First-principles data

Crystal & Space group & Method & Remark & Energy of mixing from AuIn2 and CuIn2 in the Fm-3m structure [meV/atom] \\
\hline
cubic Cu$_3$AuIn$_8$ & Pm$\bar{3}$m, cubic & PBEsol & doubtful & -0.376 \\